When tetragonal Pd2ScBa in P4/mmm, no. 123 is calculated with r²SCAN, the color coordinate L* is 77, the colour parameter a* is 1, the yellowness (b*) is 10 and the CIELAB chroma C* is 10.
We ran r²SCAN on orthorhombic Cu2Na2F7 in Imma, no. 74 and found that its volume is 12.1 Å³ per atom.
We ran r²SCAN on orthorhombic AlYGe in Cmcm, no. 63 and found that its elastic shear modulus is 61.7 GPa, its E-modulus is 150 GPa, its negative ratio of transverse to axial strain is 0.22, its density ρ is 5.15 g/cc, its bulk modulus (K) is 87.6 GPa and its universal elastic anisotropy index is 0.29.
When CaYCu2Si4 in Amm2 is calculated with r²SCAN, the ε2^inter(0.5 eV) is 54, the ε2^inter(0.75 eV) is 37, the ε2^inter(1 eV) is 27, the ε2^inter(1.25 eV) is 21, the ε2^inter(1.5 eV) is 17 and the ε2^inter(2 eV) is 22.
When tetragonal Ga2IrRuY in I-4m2, no. 119 is calculated with r²SCAN, the EFG Vzz (Y) is -9.31 ×10²¹ V/m², the electric field gradient asymmetry η at the yttrium nucleus is 0.00, the EFG Vzz (Ru) is 8.77 ×10²¹ V/m², the electric field gradient asymmetry η at the ruthenium nucleus is 0.00, the unsigned quadrupole coupling constant (QCC) of Ru is 97.5 MHz and the highest ν_NQR(Ru) is 29.3 MHz.
When tetragonal AlIr4Ta3 in P4/mmm, no. 123 is calculated with r²SCAN, the electronic DOS at the Fermi energy is 0.57 per eV per atom.
We ran r²SCAN on La2Ni2Zn in C2/c and found that its color coordinate L* is 80, its colour parameter a* is 1, its yellowness (b*) is -1 and its CIELAB chroma C* is 1.
When tetragonal ScCsSe4 in P4/nbm, no. 125 is calculated with r2SCAN+rVV10, the in-plane electron effective mass m*ab is 0.46 mₑ and the effective mass of electrons along the crystallographic c axis is 4.2 mₑ.